Computed values

## Si0.5Ge0.5(100) 2×1 with a single Cl bonded to each dimer atom, etch step Cl2(g) → 2 Cl (together on the site's own Si), with the surface's Ge-Si (the named bond) and Si-Cl parted, and Ge-Cl formed (the first reaction of Cl2 near the Si-Ge back bond of (*Ge)(*Si)SiCl2; once the site has reacted with 1 Cl2), A = 1.22 nm² per surface cell
rev-vdW-DF2//r2SCAN+rVV10 results
remark: r2SCAN+rVV10 missed its lab check on barriers; a higher saddle may lie on the way; another bond may react more easily; includes the strain of a crowded layer; one random arrangement of the alloy
activation barrier relative to the adsorbed state: 0.65 eV
TS energy relative to separated reactants: 0.45 eV
reverse activation barrier, E_a,rev: 2.35 eV
maximum energy climb along the reaction path, from any state to a later one: 0.65 eV

## H_i near the SiO2/Si-strained Si0.75Ge0.25(110) interface, Si0.75Ge0.25 side of interface 1, 2.2 Å in, coordinated by 2 Si when charged +1 and by 1 Si when charged -1
HISS results
remark: one site in one model; the same calculation in HSE06 missed its lab check
Hubbard U of the defect level, U_eff, with q = 0 as the middle charge state: 0.46 eV

## bare m-HfO2(-111) surface, ordered monolayer of the carboxylic acid C12H25NO2 (R-COOH → RCOO* + H*, R = 11-aminoundecyl, H* on a surface anion), areal density 2.29 nm⁻², 1-molecule supercell
rev-vdW-DF2 results
remark: this kind of calculation missed its lab check; such changes were mostly too negative
work function change upon coating (vacuum level shift, no band bending): -2.02 eV

## Ti(NMe2)4 adsorbed on bare rutile SnO2(110), coverage 0.78 per nm², intact
HSE06-D3//r2SCAN+rVV10 results
remark: not checked against measurements; depends on the slab's thickness; at best metastable, as a reacted form is lower in r2SCAN+rVV10
adsorption energy, defined as E(adsorbate/surface) − E(surface) − E(free adsorbate): -2.63 eV

## germanium (100) surface in the 2×1 reconstruction with one bromine atom at each end of every dimer, etch step Br2(g) → Br (on a further Ge) + Br (on the site's neighbour Ge and the site's own Ge), with the surface's Ge-Ge (the named bond) parted (the first reaction of Br2 near the Ge-Ge back bond of (*Ge)2(*GeBr)GeBr), 1.28 nm² slab model
RPBE//r2SCAN+rVV10 results
remark: r2SCAN+rVV10 missed its lab check on barriers; a higher saddle may lie on the way; another bond may react more easily
activation barrier relative to the adsorbed reactants: 2.07 eV
barrier height relative to the separated reactants: 2.19 eV
reverse activation barrier: 0.97 eV
ΔE‡_overall (maximum of E_j − E_i with state j after state i): 2.19 eV

## 4H-silicon carbide, platinum-for-silicon substitution, 4H polytype, charge -1, spin 3/2, on the hexagonal site of Si, about C3v symmetry, nucleus: Si with 4 C at 1.84 to 1.90 Å, 3.11 Å from the atom with the most spin, mean of 3 alike
hybrid DFT (HSE06) results
remark: the isotropic part lacks core polarization
isotropic part of the ²⁹Si hyperfine tensor: -3.33 MHz
silicon-29 dipolar hyperfine coupling constant (A∥ − A_iso)/2: -0.45 MHz

## amorphous In-Ga-Zn-O (In:Ga:Zn = 4:1:1), O atom (bonded to 4 In at 2.11 to 2.54 Å), pristine, quenched model 5
LAK on r2SCAN geometries results
remark: such values missed their lab check; a learned potential made the glass
¹⁷O quadrupole coupling constant (C_Q): 3.09 MHz

## gas-phase dissociative ionization e⁻ + ZrPh(OMe)3 → Zr(OMe)3 + Ph⁺ + 2 e⁻
B2GP-PLYP-D3(BJ)//ωB97X-D3(BJ) results
remark: not checked against measurements
0 K thermochemical threshold energy: 11.79 eV

## hydroxylated wurtzite ZnO(0001), with 5.6 bridging OH per nm², ordered monolayer of the aminosilane C22H49NSi (O-H* + R-SiMe2(NMe2) → O-SiMe2R* + HNMe2, R = octadecyl), areal density 2.22 nm⁻², 2-molecule supercell
rev-vdW-DF2 results
remark: this kind of calculation missed its lab check; the polar slab has an unscreened field; such changes were mostly too negative
work function change upon coating (vacuum level shift, no band bending): 0.62 eV

## free-standing (101)-oriented anatase TiO2 film (I41/amd, 6 cation layers thick), 2×1 cell with bare faces: 2 Lu substituted for Ti, 1 V_O, 39 Å² cell, dopant layer = 2nd cation layer from the surface
PBEsol on r2SCAN+rVV10 geometries results
remark: not checked against measurements
solution energy (taking up bixbyite Lu2O3 and giving off rutile TiO2): 1.020 eV per Lu
vacuum-level offset of the doped film minus that of the undoped film (dopant-side face relative to the opposite face): -0.33 eV

## the gas-phase dissociation LaH(iPr)2 → LaH(iPr) + iPr
CCSD(T)//ωB97X-D3(BJ) results
remark: not checked against measurements
bond strength (BDE, 0 K): 2.53 eV

## monoclinic zirconium dioxide (space group #14), fluorine-strontium pair (F_{O}–Sr_{Zr}), charge 0, spin 1/2, on the O site with 3 Zr at a mean 2.09 Å, about C1 symmetry, nucleus: Zr with 7 O at 2.03 to 2.44 Å, 2.05 Å from the atom with the most spin
hybrid DFT (HSE06) results
remark: this charge is never the stable one; the isotropic part lacks core polarization
axial hyperfine parameter b of ⁹¹Zr (defined by A∥ = a + 2b): 0.81 MHz

## zinc-blende boron phosphide, bismuth-for-boron substitution
DFT (r2SCAN) results
unpaired electron count at charge +2: 0.0
unpaired electron count at charge +1: 1
unpaired electron count at charge 0: 0.0
local magnetic moment on the Bi atom in charge state +1, within its PAW sphere: 0.00 Bohr magnetons

## amorphous Si2N2O with NH2, OH and NH surface densities of 1.7, 3.4 and 3.4 nm⁻², respectively, etch step (*N)(*O)2SiF + HF(g) → (*N)(*O)SiF2 + *OH (HF breaking the Si-O back bond, with a neighbouring group of the surface as the proton's relay), at the reacting Si, whose initial neighbours F, O, O and N sit at 1.59, 1.62, 1.62 and 1.70 Å, with cleavage of the 1.62 Å bond, lateral cell area 1.18 nm²
r2SCAN+rVV10 results
remark: its edge-sharing tetrahedra may be unusually reactive; one patch of a glass that a learned potential made; one site of one small amorphous model; the surface is metastable, as it has a lower form
change in surface-normal dipole per cell with products adsorbed vs. the pre-reaction surface (outward positive): 0.07 e Å

## gaseous Co(MeCp)(C4H6), name: (butadiene)(methylcyclopentadienyl)cobalt
binary-encounter-Bethe (BEB) theory on Hartree-Fock orbitals with an ωB97M-V threshold results
remark: not checked against measurements; its ionization threshold is unsure
total electron-impact ionization cross section at 8 eV: 0.169 Å²
total electron-impact ionization cross section at 10 eV: 0.911 Å²
total electron-impact ionization cross section at 12 eV: 2.12 Å²
total electron-impact ionization cross section at 15 eV: 4.20 Å²
total electron-impact ionization cross section at 20 eV: 8.79 Å²
total electron-impact ionization cross section at 30 eV: 16.2 Å²

## interstitial O in amorphous In-Ga oxide (In:Ga = 1:5), at a site where it rests at charge 0 as a peroxide ion, with O bonded to Ga at 1.97 Å, Ga at 2.01 Å, and O bonded to Ga at 1.95 Å, In at 2.23 Å, Fermi level at the conduction band minimum, against ½O2
HISS results
remark: a learned potential made the glass; not checked against measurements, and a related check on crystals missed; a single hole may be bound too weakly; one site in one model
E_form, charge state -1: -0.18 eV